DFT results

When TiMo<sub>3</sub>Co<sub>8</sub> (P-4m2) is calculated with r2SCAN, the magnetization M is 1.3 Bohr magnetons per atom.

When CoCuAl2 (R3m) (+3% biaxial strain in the (10-10) plane) is calculated with WC, the magnetization M is 0.3 Bohr magnetons per atom.